Calculated properties

an In vacancy with added H near the interface of amorphous Al2O3 on amorphous In3GaZn2O8, 2.3 Å into the amorphous In3GaZn2O8 from interface 1 by DFT-HSE06 (remark: one site in one model; includes a wider rearrangement of the stack; the passivant doesn't stay bonded at the defect; its depth differs with its charge; not checked against measurements) -> binding energy (positive if bound) relative to interstitial H 5.3 Å into the amorphous In3GaZn2O8 (Fermi level at the VBM of amorphous In3GaZn2O8) -0.96 eV